Simulation summary

crystal	space group	system	method	remark	result	lab value
Suzuki phase Li6MgF8	-	neutral vacancy on the Li sublattice, 30 atoms per supercell	DFT-PBEsol	-	calculated widest gap near the Fermi level 8.386 eV; calculated gap between filled and empty levels 0.000 eV	-
rock-salt SnAs	Fm-3m	-	DFT-PBEsol	-	volume 23.3 Å³/atom	-
LaPd2Sb2	P4/nmm	(100) surface, 4.6 Å film	DFT-r2SCAN	-	surface energy 0.70 J/m2	-
(110) tetragonal SiS2 surface	-	d_slab = 17.1 Å	DFT-r2SCAN	-	electron affinity 4.21 eV	-
TiNbRu4Al2	R-3m	neutral Ru antisite on the Ti site, 32 atoms per supercell	DFT-PBEsol	doubtful	density of states within about 0.4 eV of the Fermi level 0.465 states/eV per atom	-
MoCrO5S	Pm	-	r²SCAN+rVV10	-	energy of formation -1.57 eV/atom	-
(11-20) ScCdInO4 surface	R3m	d_slab = 6.8 Å	DFT-r2SCAN	-	calculated band gap 2.04 eV	-
beta′-AuZn	-	neutral B interstitial, 32 atoms per supercell	DFT-PBE	-	largest shift of a host atom 0.464 Å	-
(110) KAlTi2O6 surface	Amm2	d_slab = 4.3 Å	DFT (LDA)	-	electron affinity 3.42 eV	-
Zn3SeTe2	I-4m2	neutral Se antisite on the Zn site (next to 4 Te), 30 atoms per supercell	DFT-PBEsol	-	mean outward shift of the defect site's first shell of neighbours 0.173 Å; largest shift of a host atom 0.298 Å	-
wurtzite GaAs	P63mc	(11-20) surface, 4.1 Å film	RPBE	doubtful: it includes the strain energy of another functional's geometry	surface energy 0.35 J/m2	GaAs (zinc-blende, F-43m): surface energy = 0.86 J/m² ((110) face)
(010) TaAsP surface	C2/m	d_slab = 8.3 Å	DFT-r2SCAN	-	density of states within about 0.2 eV of the Fermi level 0.341 states/eV per atom	-
(001) CaC2 surface	Cmcm	d_slab = 7.1 Å	SevenNet-l3i5 (machine-learned potential)	-	surface energy 0.53 J/m2	-
ordered Hf0.5Zr0.5O2	Pc	neutral vacancy on the Zr sublattice, pure-element reservoirs, 24-atom supercell	MACE-MPA-0 (machine-learned potential)	-	defect formation energy 15.15 eV	-
Hf4TiSnSi2O16	P-4m2	-	DFT-PBE	-	energy of formation -2.94 eV/atom	-
HfTaNbC3	Imm2	neutral vacancy on the Ta sublattice, 30 atoms per supercell	MS2	-	density of states within about 0.4 eV of the Fermi level 0.247 states/eV per atom	-
half-Heusler TiCoSb	-	neutral F interstitial, pure-element reservoirs, 24-atom supercell	DFT-PBE	-	defect formation energy 0.71 eV	-
Cd3SSeTe	P3m1	-	DFT-r2SCAN	-	calculated widest gap near the Fermi level 0.379 eV; calculated gap between filled and empty levels 0.379 eV	-
Ca2AsCl	P3m1	neutral vacancy on the Cl sublattice, 36-atom supercell, +1.5% in-plane biaxial strain, (0001)-oriented in the ordered crystal's frame	DFT-PBEsol	doubtful	net spin moment of the cell 1 μB	-
W2NbVO8	Cmm2	-	DFT-r2SCAN	-	net moment 0.15 μB/atom	-
2H-WS2	-	neutral vacancy on the S sublattice, 24-atom supercell at +2.4% equibiaxial strain parallel to (0001), W-rich growth conditions	DFT-PBE	doubtful: it includes the strain energy of another functional's geometry	defect formation energy 2.00 eV	-
Bi2ScSbSe2Te4	Pm	-	PBE+D3(BJ)	-	calculated band gap 0.55 eV	-
half-Heusler MgAuSn	F-43m	neutral vacancy on the Mg sublattice, pure-element reservoirs, 24-atom supercell	DFT-PBE	-	defect formation energy 1.73 eV	-
Si	-	neutral vacancy, 54 atoms per supercell	DFT-PBEsol	-	mean outward shift of the defect site's first shell of neighbours -0.174 Å; largest shift of a host atom 0.174 Å	-